Computed values

When ZnSiF6·6H2O in R-3 is calculated with r2SCAN+rVV10, the electron mass (in the ab plane) is 0.54 m_e and the electron mass (along c) is 0.53 m_e.

When CaRhRuO6 in P-31c is calculated with r2SCAN meta-GGA, the electron mass (in the ab plane) is 1.5 m_e and the electron mass (along c) is 28 m_e.

We ran r2SCAN meta-GGA on Sn4Sr4O11 in Pm and found that its electron mass (along b) is 0.21 m_e, its electron mass (at 6° from c) is 0.49 m_e and its electron mass (at 6° from the normal to the bc plane) is 0.61 m_e.

We ran r2SCAN+rVV10 on C18H16ClNO in P21 and found that its electron mass (along a) is 1.5 m_e and its electron mass (along b) is 1.7 m_e.

When K2Fe(TeO4)2·2H2O in P-1 is calculated with r2SCAN+U, the electron mass (at 15° from [1−1−1]) is 0.59 m_e, the electron mass (at 16° from the normal to the bc plane) is 0.68 m_e and the electron mass (at 6° from [01−1]) is 0.71 m_e.

We ran r2SCAN meta-GGA on zinc metavanadate in P-1 and found that its electron mass (at 6° from c) is 1.8 m_e, its electron mass (at 6° from the normal to the bc plane) is 3.9 m_e and its electron mass (at 6° from the normal to the ac plane) is 20 m_e.

We ran r2SCAN meta-GGA on MoLa2O6 in C2/c and found that its electron mass (at 10° from c) is 4.2 m_e, its electron mass (at 10° from the normal to the bc plane) is 16 m_e and its electron mass (along b) is 27 m_e.

When Na2Tl3Br5 in C2/m is calculated with r2SCAN+rVV10, the electron mass (along b) is 0.41 m_e, the electron mass (along a) is 0.44 m_e and the electron mass (normal to the ab plane) is 0.56 m_e.